{"compound": "reaction Rh(C2H4)2(acac)* → Rh(C2H4)2* + acac* on Rh(111) precovered with 11.4 Al per nm²", "system": "1.57 nm² cell, acac: acetylacetonate", "method": "optB88-vdW//rev-vdW-DF2", "remark": "the same calculation in rev-vdW-DF2 missed its lab check on clean surfaces' barriers; the layer has a lower arrangement that the search missed; the surface itself rearranges; the search may have missed a lower arrangement of the layer; the clean surface's value is doubtful; it binds differently on the clean surface", "TS energy shift, covered minus clean surface, gas-referenced [eV]": -2.38}
{"compound": "amorphous In-Ga-Zn oxide (In:Ga:Zn = 2:3:1)", "system": "O atom (bonded to 1 Ga and 2 Zn; 2.67 Å from the defect) at an O vacancy holding two H (charge 0; as two H on metals; the missing O was bonded to 2 In and 1 Ga; nearest metals Ga at 1.8 Å, In at 2.1 Å, In at 2.5 Å, Ga at 3.0 Å and Zn at 3.0 Å)", "method": "r2SCAN meta-GGA", "remark": "such values missed their lab check; a learned potential made the glass", "NQCC C_Q for ¹⁷O [MHz]": 5.83, "EFG tensor asymmetry": 0.52}
{"compound": "NH3* + Cl* → NH2* + HCl* over Al/Cu-terminated η2-CuAl(001), axes labelled so that b < c < a", "method": "harmonic transition-state theory on rev-vdW-DF2", "remark": "this method missed its lab check on barriers; a lower minimum lies just before the saddle", "log10(kf/s⁻¹) at 200 °C, per site at unit coverages": -4.9, "log10(kf/s⁻¹) at 300 °C, per site at unit coverages": -1.9, "log10(kf/s⁻¹) at 400 °C, per site at unit coverages": 0.2}
{"compound": "InMe3 adsorbed on hydroxylated monoclinic ZrO2(-111), with 2.3 terminal OH, 2.3 bridging OH and 2.3 H2O per nm²", "system": "coverage 0.75 per nm², intact", "method": "RPBE-D3//r2SCAN+rVV10", "remark": "not checked against measurements; a bond of the surface opens", "adsorption energy (negative if bound) [eV]": -0.83}